Calculated properties

| Crystal | Symmetry | System | Theory | Lowest Γ-point phonon frequency excluding acoustic modes (imaginary reported as negative) [cm-1] |
|---|---|---|---|---|
| Na2Cu2ZrSe4 | C2/m | - | r²SCAN | 45.29 |
| L12 Ir<sub>3</sub>Nb | - | uniaxial strain ε = +3% along [110] | r²SCAN | 111.2 |
| Sc3InN4 | Pmmm | -2.4% biaxial strain in the (010) plane | PET-OMat-S+D3(BJ) (machine-learned potential) | 151.4 |
| AlHf<sub>4</sub>N<sub>4</sub> | I4/m, #87 | P = 4 GPa | r²SCAN | 114.9 |